non-crystalline InGaZnO4 formed by cooling at 270 kelvin per picosecond, H atom (of a hydroxyl; nearest O at 0.967 and 2.49 Å; its O has Ga at 1.85 Å (which has 4 O), In at 2.21 Å (5 O)) at interstitial H (charge +1; as a hydroxyl; nearest metals Ga at 2.5 Å, In at 2.7 Å, Zn at 3.0 Å, In at 3.2 Å and Ga at 3.6 Å) / HSE06 on r²SCAN geometries (remark: such values missed their lab check, which had only other elements; a learned potential made the glass) / ²H quadrupole coupling constant C_Q: 0.296 MHz / EFG tensor asymmetry: 0.07
amorphous SiO2 with 4.1 OH per nm², H2O adsorbed on a full inhibitor layer of bis(dimethylamino)dimethylsilane (bound by SiMe2(NMe2)2 + H* → SiC4H12N* + C2H7N; 2.1 per nm²), 1.45 nm² cell, gas at 10 Pa / transition-state theory on HSE06-D3(BJ)//r²SCAN+rVV10 (remark: r2SCAN+rVV10 missed its lab check on layers' densities and losses; one patch of a glass that a learned potential made; the slab has a lower form) / lg θ_eq for molecular adsorption at 250 °C, with no reactions considered: -7.3